HSE06 predicts that B2 RuAl (Pm-3m) has an average DOS within approximately ±0.4 eV of the Fermi level of 0.610 states/eV per atom.